First-principles data

We ran r²SCAN+rVV10 on the band of the rock of CH3 bonded to C (mixed with the C-C stretch of CH3 bonded to C; the highest in wavenumber of 8 such; 2 modes per cell) at the reacting site after the step SiH3(NiPr2) → SiH3* + NiPr2* on pristine Mo(110) slab (1.1 nm² cell) (remark: such values missed their lab check in r2SCAN+rVV10; the product may have lower forms) and found that its harmonic band position averaged over modes with intensities as weights is 1182 cm-1 and its ω$_{harm}$ (D in place of H) is 1047 cm-1.

We ran ωB97M-V//ωB97X-D3(BJ) on the gas-phase ion-pair formation e⁻ + La(NMe2)2(OH) → La(NMe2)2⁺ + OH⁻ + e⁻ (remark: not checked against measurements) and found that its thermochemical reaction threshold ΔE(0 K) is 8.11 eV.

We ran LAK on r²SCAN geometries on an In atom (bonded to 6 O; 3.63 Å from the defect) at an O vacancy holding two H (charge 0; as two H on metals; the missing O was bonded to 1 In and 2 Zn; nearest metals Zn at 2.0 Å, In at 2.0 Å, Zn at 2.3 Å, In at 3.2 Å and Ga at 3.5 Å) in In-Ga-Zn oxide (amorphous, 3:1:2 metal atomic ratio) (remark: such values missed their lab check, which had only other elements; a learned potential made the glass) and found that its quadrupole coupling constant C_Q of ¹¹⁵In is -187 MHz.

We ran r²SCAN+rVV10 on the etch step (*Ge)(*GeH)2GeI + HI(g) → (*GeH)2GeI2 + *GeH (HI breaking the Ge-Ge back bond) on slab of Ge(110) whose top-layer atoms are each capped with one H (1.36 nm² cell) (remark: this method missed its lab check on barriers; other bonds change too) and found that its activation energy from the adsorbed state is 1.95 eV, its transition state energy E$_{TS}$ referenced to the free reactants is 1.75 eV, its reverse activation barrier is 1.97 eV and its overall activation barrier ΔE‡ (largest uphill difference between any state and a subsequent one) is 1.95 eV.

We ran RPBE at r²SCAN's lattice on the C$_{N}$-H$_{i}$ complex in wurtzite aluminum nitride (#186) (charge +1, Cs symmetry, local vibrational mode: the 2nd highest of 2, a bend or wag of H across its bond to C) (remark: may lie within the host's longitudinal optical band) and found that its harm. freq. is 892 cm-1.

We ran DFT (PBEsol) on the band of the O-H stretch of OH bonded to three Mg (2 modes per cell) at the reacting site after the step O-H* + Hf(NMe2)4 → O-Hf(NMe2)3* + HNMe2 on MgO(111) bearing 13.1 bridging OH per nm² (0.9 nm² cell) (remark: the product may have lower forms) and found that its mean length of the bonds involved in the stretch is 0.967 Å.

We ran r2SCAN meta-GGA on a Ga atom (bonded to 4 O; 3.65 Å from the defect) at an O vacancy holding one H (charge +1; as H on metal; the missing O was bonded to 2 In and 2 Ga; nearest metals Ga at 1.9 Å, In at 2.3 Å, Ga at 2.4 Å, In at 2.5 Å and Ga at 3.4 Å) in amorphous indium-gallium oxide (3:1 In:Ga) (remark: such values missed their lab check; a learned potential made the glass; the structure isn't a minimum in HSE06; includes a lasting rearrangement of the glass) and found that its ⁷¹Ga C_Q is 21.8 MHz and its η$_Q$ is 0.39.

When the (001) face of iron platinum (FePt) (#123) (L10 structure, 18.6 Å slab, relaxed in the 1×1 cell, cut between atomic planes 1.86 Å apart, with Fe outermost on one side and Pt on the other, on the side cut with Pt outermost, for the outermost Pt atom) is calculated with DFT (PBEsol), the vertical shift from the bulk lattice site (positive towards the vacuum) is -0.10 Å, the displacement parallel to the surface from the ideal bulk site is 0.00 Å, the Bader charge is -0.39 e, the nearest Pt–Fe separation is 2.584 Å and the on-site magnetic moment m is 0.34 μ_B.

When an F atom (bonded to C, and to Zr of the surface) of intact adsorbed CHF3 on bare m-ZrO$_2$($\bar{1}$11) surface (coverage 0.75 per nm²) is calculated with r²SCAN ΔSCF on r²SCAN+rVV10 geometries (remark: not checked against measurements), the F 1s binding energy shift relative to F bonded to C in gas-phase CHF$_3$ is -0.81 eV, the F 1s BE shift, initial-state part (reference: F bonded to C in gas-phase CHF$_3$) is 0.99 eV and the electronic relaxation part of the fluorine 1s XPS shift, referenced to F attached to C in CHF$_3$ vapour is -1.80 eV.

When the dissociation of adsorbed PF into adsorbed F and P on Rh(100) is calculated with r²SCAN+rVV10//rev-vdW-DF2 (remark: not checked against measurements), the ΔE of reaction with adsorbates at infinite separation is 0.34 eV.

We ran RPBE on r²SCAN geometries on dissolved Li in Pd2Si (P-62m) (rich limits set by the pure elements or spontaneous vacancies, ignoring other compounds) (remark: the same calculation in r2SCAN missed its lab check; this route is in doubt) and found that its activation energy for Pd-vacancy-mediated diffusion at equilibrium under Pd-rich conditions, referenced to the most stable site is 3.87 eV and its activation energy for Pd-vacancy-mediated diffusion at equilibrium under Si-rich conditions, referenced to the most stable site is 1.48 eV.

We ran r²SCAN ΔSCF on a Ga atom (neighbours O at 1.81, 1.86 and 1.87 Å; H at 1.63 Å; nearest metal Ga at 2.95 Å; 1.63 Å from the defect) at an O vacancy holding one H (charge +1; as H on metal; the missing O was bonded to 3 Ga and 1 Zn; nearest metals Ga at 1.8 Å, Ga at 2.0 Å, Ga at 2.4 Å, Zn at 2.6 Å and Ga at 3.6 Å) in In-Ga-Zn oxide (amorphous, 1:4:1 metal atomic ratio) (remark: not checked against measurements; a learned potential made the glass; without the cell's charged background, about 0.2 eV higher per unit of positive charge) and found that its Ga 2p core-level binding energy shift relative to the Ga average in the defect-free film is 0.05 eV.

We ran harmonic transition-state theory on optB88-vdW//rev-vdW-DF2 on NH$_3$* → NH$_2$* + H* on Ir(111) precovered with 1.9 hfac nm⁻² (1.61 nm² cell, hfac: hexafluoroacetylacetonate) (remark: the same calculation in rev-vdW-DF2 missed its lab check on clean surfaces' barriers) and found that its 200 °C forward rate constant, log10(k/s⁻¹) is -1.7, its 300 °C forward rate constant, log10(k/s⁻¹) is 0.9 and its 400 °C forward rate constant, log10(k/s⁻¹) is 2.7.

We ran HSE06 hybrid DFT on a Si vacancy near the SiO$_2$/Si$_{0.75}$Ge$_{0.25}$(001) interface (Si$_{0.75}$Ge$_{0.25}$ strained to Si) (5.0 Å into the Si0.75Ge0.25 from interface 1, at a site bonded to 1 Ge + 3 Si) (remark: one site in one model; a nearby site is lower; a lower state of another sort isn't counted; not converged with the cell's size; this method missed its lab check) and found that its effective correlation energy U (negative for negative-U behavior), charge state 0 is 0.19 eV and its effective correlation energy U (negative for negative-U behavior), charge state -1 is 0.49 eV.

We ran r²SCAN-D4/SMD//B3LYP-D4 on the cleavage of the Si–O bond in Si(OH)$_3$-OH by aqueous H$_3$PO$_4$ (1 further explicit water, etchant at 1 mol/L, associative path) (remark: this method missed its lab check) and found that its largest free energy barrier at 25 °C measured from the reactants or any preceding minimum is 46.9 kJ mol⁻¹ and its log10 of the per-bond transition state theory rate in s⁻¹ at 25 °C in 1 M etchant is 4.6.

When oxidation of the Si-Si bond of Si(SiH$_3$)$_3$-SiH$_3$ (Si cluster model) by H$_2$O$_2$(aq) with F⁻(aq) (3 further explicit waters, etchant at 1 mol/L, its parts already together, multistep oxidation) is calculated with LC-ωPBE-D3(BJ)/SMD//B3LYP-D4 (remark: this method missed its lab check; no saddle was found, so a constrained structure stands in for it), the ΔG(TS1) vs. separated reactants (Si-F forms, Si-Si breaks, 25 °C) is 85.3 kJ mol⁻¹.